hexafluorobutadiene adsorbed on α-cristobalite SiO2(101) with 4.9 Si-CH3 per nm², molecular adsorbate, areal density 0.61 nm⁻² by RPBE-D3//r2SCAN+rVV10 (remark: not checked against measurements; at best metastable, as a reacted form is lower in r2SCAN+rVV10) => adsorption energy, defined as E(adsorbate/surface) − E(surface) − E(free adsorbate) -0.26 eV
SiH4 adsorption on fluorinated monoclinic HfO2(001), bridging F coverage 7.6 nm⁻², molecular adsorbate, areal density 0.95 nm⁻² by ωB97M-V//r2SCAN+rVV10 (remark: not checked against measurements; one of several forms of this termination; the surface is metastable, as it has a lower form) => adsorption energy, defined as E(adsorbate/surface) − E(surface) − E(free adsorbate) -0.47 eV